Computed values

Mg3FePt12 (space group P4/mmm) was studied in r²SCAN, where its volume equals 15.0 Å³/atom.